Computed values

According to rev-vdW-DF2, CH₃CH(CH₃)OH/Ru(0001) precovered with p-cymene at a density of 0.6 nm⁻² (1.59 nm² cell, cymene: p-cymene) (remark: this method missed its lab check on clean surfaces) has an adsorption energy, with more negative values meaning stronger binding of -0.85 eV.
According to RPBE//rev-vdW-DF2, HCOOH on Mo(321) with 3.0 preadsorbed (CH₃)₃CN per nm² (lateral cell area: 1.67 nm²) (remark: the same calculation in rev-vdW-DF2 missed its lab check on clean surfaces; the layer rearranges into a lower form than its reference; the search may have missed a lower arrangement of the layer) has an adsorption energy, with more negative values meaning stronger binding of 0.02 eV.